First-principles data

1. ferroelectric LiNbO₃, platinum-for-lithium substitution (PtLi): DD-RSH-CAM (remark: this charge state isn't settled) distance from the Pt atom to its nearest neighbour, O (charge +7) 1.95 Å, displacement of the Pt atom from the lattice site (charge +7) 0.35 Å, distance from the Pt atom to its nearest neighbour, O (charge +4) 1.94 Å, displacement of the Pt atom from the lattice site (charge +4) 0.27 Å, distance from the Pt atom to its nearest neighbour, O (charge +3) 1.97 Å, displacement of the Pt atom from the lattice site (charge +3) 0.27 Å